compound & case & theory & remark & σ_peak of the O K-edge absorption (single peak) [Mb] \\
\hline
amorphous InGaZnO4 of low density (5.24 g/cm³) & mean spectrum of 8 random O atoms, defect-free, quenched sample 2, 1 eV broadening, energy scale calibrated to ZnO's measured peak & r2SCAN with a full core hole & not checked against measurements; a learned potential made the glass & 1.14 \\